Simulation summary

bare (1-102)-oriented α-Al₂O₃ substrate, ordered monolayer of the phosphonic acid C12H27O3P (R-PO(OH)2 → RPO3H* + H*, R = dodecyl, H* on a surface anion), 2.74 molecules per nm², 2 per cell by BEEF-vdW on rev-vdW-DF2 geometries (remark: this kind of calculation missed its lab check; such changes were mostly too negative; protons moved, so the layer isn't quite the equation's product) → coating-induced vacuum level shift without band bending -0.13 eV
bare Rh(111) surface, ordered monolayer of the carboxylic acid C7H6O2 (R-COOH → RCOO* + ½ H2, R = phenyl), 4.6 molecules per nm², 2 per cell by optB88-vdW on rev-vdW-DF2 geometries (remark: this kind of calculation missed its lab check; such changes were mostly too negative; noisy by about 0.05 eV) → work function shift ΔΦ on coating -1.82 eV
4H-SiC(0001), with one OH on each top Si atom, ordered monolayer of the silanetriol C6H7F9O3Si (O-H* + R-Si(OH)3 → O-Si(OH)2R* + H2O, R = 1H,1H,2H,2H-perfluorohexyl), 3.49 molecules per nm², 2 per cell by rev-vdW-DF2 (remark: this kind of calculation missed its lab check; on the hexagonally stacked one of this polytype's two terraces; such changes were mostly too negative; the silanes aren't cross-linked; the uncoated slab has two close forms, which differ in work function) → coating-induced vacuum level shift without band bending 1.38 eV
bare Cu(111) surface, ordered monolayer of the carboxylic acid C8H8O2 (R-COOH → RCOO* + ½ H2, R = benzyl), 4.55 molecules per nm², 2 per cell by optB88-vdW on rev-vdW-DF2 geometries (remark: this kind of calculation missed its lab check; such changes were mostly too negative; noisy by about 0.05 eV) → work function shift ΔΦ on coating -0.76 eV